* monoclinic MnMoY2Si2C [Cm]: r2SCAN meta-GGA N_4d(EF) of Y in states/(eV·Y atom) 0.54, N_4d(EF) of Mo in states/(eV·Mo atom) 0.70, N_3d(EF) of Mn in states/(eV·Mn atom) 0.64, N_3p(EF) of Si in states/(eV·Si atom) 0.15, N_2p(EF) of C in states/(eV·C atom) 0.095
* orthorhombic Ga2Rh3Ti [Cmmm]: r2SCAN meta-GGA N_3d(EF) of Ti in states/(eV·Ti atom) 0.65, N_4d(EF) of Rh in states/(eV·Rh atom) 0.42, N_4s(EF) of Ga in states/(eV·Ga atom) 0.037, N_4p(EF) of Ga in states/(eV·Ga atom) 0.18
* monoclinic Mo2N3 [Cm]: r2SCAN meta-GGA N_4d(EF) of Mo in states/(eV·Mo atom) 0.056, N_2p(EF) of N in states/(eV·N atom) 0.018
* monoclinic Ba6SbTe2I3 [C2/m]: r2SCAN+rVV10 N_5d(EF) of Ba in states/(eV·Ba atom) 0.68, N_5s(EF) of Sb in states/(eV·Sb atom) 0.001, N_5p(EF) of Sb in states/(eV·Sb atom) 0.055, N_5s(EF) of Te in states/(eV·Te atom) 0.001, N_5p(EF) of Te in states/(eV·Te atom) 0.033, N_5p(EF) of I in states/(eV·I atom) 0.031